First-principles data

Formula, Space group, Theory, Result, measured
lithium nickel dioxide, C2/m, r2SCAN, crystal density 4.87 g/cm³; decomposition energy ΔE_d (compound minus competing phases) 6 meV/atom; cohesive energy E_c 4.53 eV/atom, LiNiO2 (R-3m): density 4.8 g/cm³
Sr2PF, Pmmn, r2SCAN, K_0 49 GPa, -
ZnTiF6, R-3, r2SCAN, K_0 20 GPa, -
Co3Ga2Sn2, Immm, r2SCAN, net spin moment 0.2 Bohr magnetons per atom, -
SeI2, P42/mnm, r2SCAN, ε_∞ (r2SCAN) 9.61, -
ordered TeBrCl, P1, r²SCAN+rVV10, shear modulus 8 GPa; tensile modulus 20 GPa, -
WRu7, P-6m2, r2SCAN, shear modulus 197.6 GPa; tensile modulus 496 GPa, -
TiNb2C2, C2/m, r2SCAN, K_0 213 GPa, -